Compound; Case; Theory; Remark; Result
F in a subsurface interstitial site below the mixed Si–Ti terminated (131) face of C54-phase TiSi2; axes a < b < c, the most weakly bound atom of an adsorbed layer of 5.4 F atoms/nm² (4 per cell), with the others left on the surface, most stable site 2.15 to 4.3 Å deep; rev-vdW-DF2; metastable, as a structure with a displaced host atom lies lower; "height of F relative to the top atomic plane of the clean surface -3.39 Å; closest fluorine–silicon contact distance 1.88 Å; closest fluorine–titanium contact distance 2.01 Å; nearest-neighbor F–F distance between this atom and the rest of the layer 5.53 Å; Bader charge of the fluorine atom -0.91 e"
atomic F on the Co/Si-terminated CoSi(100) surface; the most weakly bound atom of an adsorbed layer of 5.1 F atoms/nm² (4 per cell), with the others left on the surface, most stable site; rev-vdW-DF2; -; "height of F relative to the top atomic plane of the clean surface 1.74 Å; closest fluorine–silicon contact distance 1.65 Å; nearest-neighbor F–F distance between this atom and the rest of the layer 4.42 Å; Bader charge of the fluorine atom -0.83 e"